Simulation summary

Compound & Case & Theory & Formed Sb-Ge bond length in the final state (FS) [Å] & Formed H-Ge bond length in the final state (FS) [Å] \\
\hline
chlorine-passivated (2×1) reconstruction of the germanium (001) surface, outside the reaction site & reaction SbH3(g) → SbH2* + H* (dissociative adsorption) at the two atoms of one dimer (bare Ge and bare Ge), slab model with a 2.56 nm² lateral cell & r²SCAN+rVV10 & 2.65 & 1.53 \\